| compound | space group | case | theory | bulk modulus [GPa] |
|---|---|---|---|---|
| Mo6RhPt | P4/mmm | - | PET-MAD-S 1.6 (machine-learned potential) | 228 |
| Hf2NSe | Pmm2 | - | MACE-MPA-0 (machine-learned potential) | 160 |
| InGaS2 | R3m | - | PBE+D3(BJ) | 32 |
| ordered GaSe0.25S0.75 | P-3m1 | P-3m1 ordering, 17% unlike pairs | PET-OMat-S+D3(BJ) (machine-learned potential) | 35 |
| ordered Ga0.5In0.5As0.5Sb0.5 | R3m | - | PET-OMat-S (machine-learned potential) | 46 |
| PdSe | Fm-3m | - | r²SCAN | 121 |
| ordered AlAs0.5P0.5 | F-43m | - | PET-OMAD-S (machine-learned potential) | 76 |
| TiSiC2 | P63mc | - | GGA-PBEsol | 188 |